First-principles data

Crystal; Symmetry; Case; Functional; Remark; Result
wurtzite GaN; P6₃mc, No. 186; (Hᵢ + Sn_Ga) complex, charge 0, Cs symmetry, local vibrational mode: the 3rd highest of 3; r²SCAN; -; "share of the mode's kinetic energy (on the defect's H) 0.93; angle of the motion from the c axis (for the defect's H) 16 degrees"
alpha-Al₂O₃; -; (N_O + C_Al) complex, charge 0, C1 symmetry, local vibrational mode: the highest of 3, shared by the defect's C and N; r²SCAN; -; "share of the mode's kinetic energy (on the defect's C) 0.63; share of the mode's kinetic energy (on the defect's N) 0.34; angle of the motion from the c axis (for the defect's C) 89 degrees"
monoclinic HfO₂; P2₁/c, No. 14; (Ta_Hf + C_O) complex, charge -1, at a 4-fold site of O, C1 symmetry, local vibrational mode: the only one, mainly a stretch of Ta-C; r²SCAN; -; share of the mode's kinetic energy (on the defect's C) 0.84
diamond cubic Si; -; (Niᵢ + C_Si) complex, charge 0, Cs symmetry, local vibrational mode: the 2nd highest of 3 found about its light atoms; r²SCAN; further local modes may be missing; "share of the mode's kinetic energy (on the defect's C) 0.81; share of the mode's kinetic energy (on a Si 2.00 Å from the defect's C, the highest in share of 3 such) 0.09; share of the mode's kinetic energy (on a Si 2.00 Å from the defect's C, the 2nd highest in share of 3 such) 0.03; share of the mode's kinetic energy (on a Si 2.00 Å from the defect's C, the 3rd highest in share of 3 such) 0.03; angle of the motion from a ⟨111⟩ direction (for the defect's C) 18 degrees"
quartz (SiO₂); P3₂21, No. 154; (Sn_Si + C_Si) complex, charge 0, C1 symmetry, local vibrational mode: the highest of 5, in a phonon gap; r²SCAN; the structure may be metastable in r2SCAN; "share of the mode's kinetic energy (on the defect's C) 0.36; share of the mode's kinetic energy (on a nearby O, the higher in share of 2 such) 0.24; share of the mode's kinetic energy (on a nearby Si) 0.09; share of the mode's kinetic energy (on a nearby O, the lower in share of 2 such) 0.07; share of the mode's kinetic energy (on an O 1.39 Å from the defect's C, the higher in share of 2 such) 0.06; share of the mode's kinetic energy (on an O 1.39 Å from the defect's C, the lower in share of 2 such) 0.05"
beta-Si₃N₄; P6₃/m, No. 176; (Si_N + B_Si) complex, charge +2, C1 symmetry, local vibrational mode: the highest of 2, mainly a stretch of N-B; r²SCAN; -; "share of the mode's kinetic energy (on the defect's B) 0.57; share of the mode's kinetic energy (on an N 1.44 Å from the defect's B) 0.29; share of the mode's kinetic energy (on an N 1.47 Å from the defect's B) 0.06; angle of the motion from the c axis (for the defect's B) 71 degrees"
4H-SiC; P63mc; interstitial C, 4H polytype, charge -2, C1 symmetry, local vibrational mode: the highest of 2, an asymmetric C-C-Si stretch; r²SCAN; -; "share of the mode's kinetic energy (on the defect's C) 0.65; share of the mode's kinetic energy (on a C 1.47 Å from the defect's C) 0.28; share of the mode's kinetic energy (on a Si 1.70 Å from the defect's C) 0.05; angle of the motion from the c axis (for the defect's C) 67 degrees"
InGaZnO₄; P2/m, No. 10; point defect Fᵢ, Ga and Zn ordered in rows, charge -1, Cs symmetry, local vibrational mode: the 2nd highest of 3, mostly of atoms other than the defect's F; r²SCAN; -; "share of the mode's kinetic energy (on an O 2.36 Å from the defect's F) 0.42; share of the mode's kinetic energy (on an O 2.35 Å from the defect's F) 0.36; share of the mode's kinetic energy (on the defect's F) 0.07"